First-principles data

Task: estimate the HSE06 hybrid DFT result for S substituting for Te (next to 6 Sn) in PbSnSeTe (space group R-3m) (1 in 8) (remark: doubtful: it includes the strain energy of another functional's geometry).
Answer: substitution energy 0.0 eV

Q: What does GGA-PBEsol give for Au-site Li in CaAuGa6 (space group P4/mmm) (1 in 4)?
A: The substitution energy is 0.7 eV.

Task: estimate the r2SCAN+rVV10 result for Ru substituting for Rh in RhAuSn2 (space group P-3m1) (1 in 9).
Answer: substitution energy 1.0 eV

Task: estimate the HSE06 hybrid DFT result for Se substituting for O (site 1 of 2) in hexagonal BaTiO3 (space group P63/mmc) (1 in 18).
Answer: substitution energy 4.6 eV

Q: What does LAK give for In-site Ga (site 2 of 2) in Mg12RhIn3 (space group P4/mmm) (1 in 6) (remark: doubtful: it includes the strain energy of another functional's geometry)?
A: The substitution energy is 0.1 eV.

Q: What does DFT-LDA give for Si-site Ga in ordered Ge0.75Si0.25C (space group Pm) (1 in 4) (remark: doubtful: it includes the strain energy of another functional's geometry)?
A: The substitution energy is 0.0 eV.

Q: What does SevenNet-0 (machine-learned potential) give for In-site Sn in Cu4In (space group C2/c) (1 in 6)?
A: The substitution energy is 0.0 eV.

Task: estimate the rev-vdW-DF2 result for Ge-site Na in beta-MoGe2 (1 in 18) (remark: doubtful: it includes the strain energy of another functional's geometry).
Answer: substitution energy 1.7 eV

Task: estimate the r2SCAN meta-GGA result for Nb-site Ge in NbTe4 (space group C2/c) (1 in 6) (remark: doubtful).
Answer: substitution energy 2.9 eV

Task: estimate the BEEF-vdW result for S-site Br (site 6 of 7) in ordered WS1.75Te0.25 (space group Pm) (1 in 28) (remark: doubtful: it includes the strain energy of another functional's geometry).
Answer: substitution energy 2.1 eV

Q: What does HSE06 hybrid DFT give for S substituting for I (site 2 of 2) in InSnI3 (space group Cmcm) (1 in 18)?
A: The substitution energy is 0.8 eV.

Q: What does HSE06 hybrid DFT give for N-site O in BaCo2N2 (space group I4/mcm) (1 in 12)?
A: The substitution energy is -1.4 eV.